Computed values

the aqueous cleavage of the Zr-O bond of Zr(OH)3-OZr(OH)3 (a cluster model of ZrO2) by H2PO4⁻, 3 further explicit waters, etchant at 1 mol/L, a path on which the metal first binds the new group by ωB97M-V/SMD//B3LYP-D4 (remark: this method missed its lab check; includes the metal's uptake of water; the metal may hold too few waters; forms with a further bridge, which can be much lower, were left out) => electronic energy of TS1 (Zr–O bond formation and H transfer) relative to the separated reactants -137.9 kJ mol⁻¹, electronic energy of INT1 (scissile bond intact, new group other than water bound to the metal) relative to the isolated reactants -201.4 kJ mol⁻¹, electronic energy of the second transition state (hydrogen transfer) with respect to the isolated reactants -165.7 kJ mol⁻¹, electronic energy of TS3 (Zr-O bond cleavage) relative to the separated reactants -143.7 kJ mol⁻¹
reaction of HF with SiH2(GeH3)–GeH3 (model compound for SiGe) that cleaves the Si–Ge linkage in aqueous solution, 1 explicit waters beyond the reactants, c(etchant) = 1 mol/L, associative by ωB97M-V/SMD//B3LYP-D4 (remark: this method missed its lab check; no saddle was found, so a constrained structure stands in for it) => electronic energy of TS1 (Si–F bond formation and H transfer) relative to the separated reactants 83.0 kJ mol⁻¹
the aqueous cleavage of the B-O bond of BF2-OSi(OH)3 (a cluster model of borosilicate glass) by H2PO4⁻, 3 further explicit waters, etchant at 1 mol/L, associative path by ωB97M-V/SMD//B3LYP-D4 (remark: this method missed its lab check; no saddle was found, so a constrained structure stands in for it) => electronic energy of transition state 1 (boron–oxygen bond formation) referenced to the infinitely separated reactants -53.9 kJ mol⁻¹, ΔE_el(TS2, B–O cleavage + 2 H transfers) vs. separated reactants -53.1 kJ mol⁻¹
Zn-O cleavage step in wet etching of In, Ga, Zn or Sn oxide (e.g. IGZO or ITO) with aqueous H3PO4 (cluster model Zn(OH)(H2O)2-OSn(OH)3), plus 3 explicit H2O, etchant conc. 1 M, route beginning with attachment of the incoming group to the metal by ωB97M-V/SMD//B3LYP-D4 (remark: this method missed its lab check; a structure keeps a stray imaginary mode; includes the metal's uptake of water; the metal may hold too few waters; forms with a further bridge, which can be much lower, were left out) => electronic energy of transition state 1 (zinc–oxygen bond formation) referenced to the infinitely separated reactants -204.7 kJ mol⁻¹
Si-C cleavage by NH2O⁻(aq) in SiF3-CH2SiH3 (cluster model for SiC or SiCO), 3 extra explicit H2O, [etchant] = 1 M, associative pathway by ωB97M-V/SMD//B3LYP-D4 (remark: this method missed its lab check; no saddle was found, so a constrained structure stands in for it) => E_el(TS1) − E_el(separated reactants) for Si–O bond formation with 2 H transfers -4.9 kJ mol⁻¹